crystal; space group; system; method; remark; result
NiGa4; I4/mmm; -; PET-OMat-S (machine-learned potential); without LO-TO splitting; highest zone-center phonon frequency 228 cm-1
BiSbS3; Cm; -; HSE06; -; calculated smallest direct gap 1.175 eV
Sr3HfZr2O9; P4/mmm; +2% strain applied along the [001] axis; r2SCAN; -; mean transverse strain -0.356 %
BaPtZnGa; R3m; -; r2SCAN; -; "density of states within about 0.2 eV of the Fermi level 0.444 states/eV per atom; mean Fermi velocity 5.956 10⁵ m/s"
Sc2FeO3S; P-6m2; without spin polarization; PBE; doubtful: it includes the strain energy of another functional's geometry; energy relative to the ferromagnetic start 1370 meV per Fe atom
ordered Sn0.5Ge0.5S; Cm; -; PBE; -; "shear modulus (Hill average) 21.58 GPa; Young's modulus (Hill average) 53.73 GPa; Poisson's ratio (Hill average) 0.245; longitudinal speed of sound in a polycrystal 3.746 km/s; transverse speed of sound in a polycrystal 2.178 km/s"
Pt3TeSSe4; Cm; at 1 GPa; LDA; -; density of states within about 0.2 eV of the Fermi level 0.242 states/eV per atom
Ca2ZrHfO6; P4/mmm; -; PBEsol; -; calculated band gap 3.35 eV
Ir2GeSi2; I4/mmm; (001) in-plane biaxial strain of +2.25%; PET-OMat-S (machine-learned potential); -; volume 16.6 Å³/atom
ordered Zn0.25Cd0.75S; Cm; 46% unlike-species pairs, P1 ordering; MACE-MPA-0 (machine-learned potential); -; formation energy -0.68 eV/atom
HfGeZrTiO8; I-4; (001) in-plane biaxial strain of +2.4%; PBEsol; -; volume 10.7 Å³/atom
WNb3; Pmma; -; PBEsol; -; "density of states within about 0.2 eV of the Fermi level 1.047 states/eV per atom; shear modulus (Hill average) 44.29 GPa; Young's modulus (Hill average) 124.2 GPa"